DFT results

When GaEu3 (space group Fm-3m) is calculated with SevenNet-l3i5 (machine-learned potential), the shear modulus (Hill average) is 3.09 GPa, the Young's modulus (Hill average) is 8.89 GPa, the elastic constant C11 is 24.45 GPa, the elastic constant C12 is 24.10 GPa, the elastic constant C44 is 9.48 GPa and the Poisson's ratio (Hill average) is 0.439.
We ran PET-MAD-S 1.6 (machine-learned potential) on Al2PAs (space group R3m) and found that its shear modulus (Hill average) is 43.36 GPa, its Young's modulus (Hill average) is 108.5 GPa, its elastic constant C11 is 138.9 GPa, its elastic constant C12 is 44.15 GPa, its elastic constant C13 is 35.13 GPa and its elastic constant C33 is 149.1 GPa.
We ran MACE-MPA-0 (machine-learned potential) on VW2HfO8 (space group P2/m) and found that its shear modulus (Hill average) is 70.57 GPa and its Young's modulus (Hill average) is 186.3 GPa.
When InNbErC (space group P63mc) is calculated with SevenNet-0 (machine-learned potential), the shear modulus (Hill average) is 35.77 GPa, the Young's modulus (Hill average) is 97.32 GPa, the elastic constant C11 is 155.3 GPa, the elastic constant C12 is 83.81 GPa, the elastic constant C13 is 94.54 GPa and the elastic constant C33 is 200.4 GPa.
We ran DFT-r2SCAN on HgZnSSe (space group P3m1) and found that its shear modulus (Hill average) is 20.46 GPa, its Young's modulus (Hill average) is 55.19 GPa, its elastic constant C11 is 86.60 GPa, its elastic constant C12 is 47.37 GPa and its elastic constant C13 is 41.78 GPa.
We ran DFT-PBE on ordered CsTa0.5Nb0.5O3 (space group Fm-3m) and found that its shear modulus (Hill average) is 114.3 GPa, its Young's modulus (Hill average) is 280.1 GPa, its elastic constant C11 is 326.2 GPa, its elastic constant C12 is 91.46 GPa and its elastic constant C44 is 112.4 GPa.
We ran PET-OMat-S (machine-learned potential) on Ga2NP (space group P-4m2) and found that its shear modulus (Hill average) is 71.06 GPa, its Young's modulus (Hill average) is 174.3 GPa, its elastic constant C11 is 229.4 GPa, its elastic constant C12 is 23.02 GPa, its elastic constant C13 is 70.27 GPa and its elastic constant C33 is 170.7 GPa.
We ran MACE-MPA-0 (machine-learned potential) on Co2RhPt (space group R-3m) and found that its shear modulus (Hill average) is 112.2 GPa, its Young's modulus (Hill average) is 289.1 GPa, its elastic constant C11 is 416.3 GPa, its elastic constant C12 is 166.5 GPa, its elastic constant C13 is 127.3 GPa and its elastic constant C33 is 380.7 GPa.
We ran GFN1-xTB (tight binding) on Ga3As2P (space group P3m1) and found that its shear modulus (Hill average) is 31.59 GPa, its Young's modulus (Hill average) is 80.76 GPa, its elastic constant C11 is 108.0 GPa, its elastic constant C12 is 41.12 GPa, its elastic constant C13 is 33.65 GPa and its elastic constant C33 is 113.5 GPa.
When Ca2ScNbO6 (space group Pmm2) is calculated with MACE-MPA-0 (machine-learned potential), the shear modulus (Hill average) is 35.39 GPa and the Young's modulus (Hill average) is 93.01 GPa.
When InBNP (space group P3m1) is calculated with MACE-MPA-0 (machine-learned potential), the shear modulus (Hill average) is 38.63 GPa, the Young's modulus (Hill average) is 99.16 GPa, the elastic constant C11 is 125.1 GPa, the elastic constant C12 is 36.38 GPa, the elastic constant C13 is 47.45 GPa and the elastic constant C33 is 190.8 GPa.
When YNbO4 (space group Cmmm) is calculated with SevenNet-l3i5 (machine-learned potential), the shear modulus (Hill average) is 68.60 GPa and the Young's modulus (Hill average) is 180.8 GPa.
When body-centered tetragonal ZnO is calculated with SevenNet-l3i5+D3(BJ) (machine-learned potential), the shear modulus (Hill average) is 28.21 GPa, the Young's modulus (Hill average) is 78.61 GPa, the elastic constant C11 is 134.8 GPa, the elastic constant C12 is 100.9 GPa, the elastic constant C13 is 115.4 GPa and the elastic constant C33 is 216.3 GPa. When ZnO (wurtzite, P63mc) is measured, the Young's modulus is 124 GPa (Voigt average from measured single-crystal stiffnesses). When ZnO (zincite, P63mc) is measured, the shear modulus is 46.3 GPa (single crystal, 298 K, constant electric field).
We ran Tersoff (force field) on zincblende Si0.5Ge0.5 and found that its shear modulus (Hill average) is 56.96 GPa, its Young's modulus (Hill average) is 140.1 GPa, its elastic constant C11 is 142.5 GPa, its elastic constant C12 is 58.19 GPa and its elastic constant C44 is 69.68 GPa.
When MoSiC2 (space group P3m1) is calculated with PET-OMat-S (machine-learned potential), the shear modulus (Hill average) is 62.89 GPa, the Young's modulus (Hill average) is 171.4 GPa, the elastic constant C11 is 318.2 GPa, the elastic constant C12 is 128.3 GPa, the elastic constant C13 is 142.3 GPa and the elastic constant C33 is 440.7 GPa.
When VHf2 (space group P-3m1) is calculated with PET-OMat-S (machine-learned potential), the shear modulus (Hill average) is 41.06 GPa, the Young's modulus (Hill average) is 109.6 GPa, the elastic constant C11 is 160.2 GPa, the elastic constant C12 is 72.16 GPa, the elastic constant C13 is 86.25 GPa and the elastic constant C33 is 189.8 GPa.
We ran PET-OMAD-S (machine-learned potential) on ordered Hf0.25Zr0.5Ti0.25N (space group Imma) (62% unlike-species pairs, Imma ordering) and found that its shear modulus (Hill average) is 140.2 GPa, its Young's modulus (Hill average) is 352.5 GPa, its highest zone-centre vibration of the computed cell is 582.5 cm⁻¹ and its energy relative to the Cmmm order is -5.689 meV/atom.
We ran MACE-MPA-0 (machine-learned potential) on NaAuTe4 (space group P2/c) (remark: doubtful: it relaxed to a cell whose proportions differ from the given one's by over 8%) and found that its shear modulus (Hill average) is 3.50 GPa, its Young's modulus (Hill average) is 9.95 GPa, its Poisson's ratio (Hill average) is 0.422, its longitudinal speed of sound in a polycrystal is 2.061 km/s, its transverse speed of sound in a polycrystal is 0.758 km/s and its elastic Debye temperature is 79.74 K.
We ran PET-OMat-S (machine-learned potential) on SrZrGa2Pb2 (space group Amm2) and found that its shear modulus (Hill average) is 12.95 GPa and its Young's modulus (Hill average) is 35.04 GPa.
When ordered In0.75Ga0.25N (space group Pm-3m) is calculated with DFT-PBE, the shear modulus (Hill average) is 97.28 GPa, the Young's modulus (Hill average) is 243.8 GPa, the elastic constant C11 is 255.2 GPa, the elastic constant C12 is 119.6 GPa, the elastic constant C44 is 123.9 GPa and the Poisson's ratio (Hill average) is 0.253.
We ran DFT-PBE on cubic CaSiO3 perovskite and found that its shear modulus (Hill average) is 149.6 GPa, its Young's modulus (Hill average) is 364.3 GPa, its elastic constant C11 is 340.9 GPa, its elastic constant C12 is 152.1 GPa and its elastic constant C44 is 203.6 GPa.
When MnFe2PtNi8 (space group Pmm2) is calculated with PET-OMat-S (machine-learned potential), the shear modulus (Hill average) is 93.48 GPa and the Young's modulus (Hill average) is 236.7 GPa.
When GaAs (space group F-43m) (using the GaP cell parameters) is calculated with DFT-PBE, the shear modulus (Hill average) is 44.62 GPa, the Young's modulus (Hill average) is 117.5 GPa, the elastic constant C11 is 145.7 GPa, the elastic constant C12 is 87.48 GPa and the elastic constant C44 is 59.41 GPa. As measured, unstrained GaAs (F-43m) has a shear modulus of 46.6 GPa and a Young's modulus of 117 GPa. As measured, unstrained GaAs (zinc blende, F-43m) has a C12 of 53.8 GPa (300 K) and a C44 of 59.4 GPa (300 K). As measured, unstrained GaAs (zincblende, F-43m) has a C11 of 118 GPa.
When InBPAs (space group Pmm2) is calculated with PET-OMat-S (machine-learned potential), the shear modulus (Hill average) is 25.28 GPa, the Young's modulus (Hill average) is 68.67 GPa, the Poisson's ratio (Hill average) is 0.358, the Vickers hardness (empirical estimate) is 3.817 GPa, the longitudinal speed of sound in a polycrystal is 4.797 km/s and the transverse speed of sound in a polycrystal is 2.253 km/s.